Computed values

crystal; case; functional; remark; log10 of the reaction rate per free site (s⁻¹) from the gas phase at 1 Torr and 100 °C; log10 of the reaction rate per free site (s⁻¹) from the gas phase at 1 Torr and 200 °C; log10 of the reaction rate per free site (s⁻¹) from the gas phase at 1 Torr and 300 °C; log10 of the reaction rate per free site (s⁻¹) from the gas phase at 1 Torr and 400 °C; log10(kf/s⁻¹) at 100 °C starting from the adsorbed pre-reaction complex; log10(kf/s⁻¹) at 200 °C starting from the adsorbed pre-reaction complex
(101) face of α-cristobalite (SiO₂) bearing 4.9 single silanols (≡Si–OH) per square nanometre; "reaction O-GaMe2* + N2O → O-GaMe(OMe)* + N2 (oxidant's insertion; following O-H* + GaMe3 → O-GaMe2* + CH4; the grafted Ga is bonded to one O and one OH of the surface), lateral cell size 1.63 nm²"; transition-state theory on HSE06-D3(BJ)//r2SCAN+rVV10 with a ωB97M-V cluster correction; not checked against measurements; -23.0; -17.5; -13.9; -11.3; -16.3; -10.2